Simulation summary

formula; symmetry; case; functional; result
1T-titanium ditelluride; P-3m1; shear strain of +3% between the [1-100] and [11-20] directions; r2SCAN+D3(BJ); "average nearest-neighbor distance ⟨d_NN⟩ 2.748 Å; d_min(Ti–first shell) 2.748 Å; distance from titanium to the furthest atom in its first coordination sphere 2.774 Å"
Ba2ScTiO6; Fm-3m; same cell size and shape as Ba2ScSnO6; DFT (r2SCAN); "average nearest-neighbor distance ⟨d_NN⟩ 2.206 Å; ⟨d⟩ from the Ti site to its 6 NNs 2.003 Å"
Sn2GeS5Se; P3m1; same cell size and shape as Sn2PtS5Se; r2SCAN+rVV10; "average nearest-neighbor distance ⟨d_NN⟩ 2.548 Å; ⟨d⟩ from the Ge site to its 6 NNs 2.481 Å"
BaFeSeO6; P312; on the lattice of BaFeTeO6; DFT (r2SCAN); "average nearest-neighbor distance ⟨d_NN⟩ 1.964 Å; ⟨d⟩ from the Se site to its 6 NNs 1.853 Å"